MACE-MPA-0 (machine-learned potential) gives Mn<sub>3</sub>SnAs in R-3m (remark: not the ground state; doubtful: it relaxed to a cell whose proportions differ from the given one's by over 8%) a ΔH<sub>f</sub> of 0.20 eV per atom.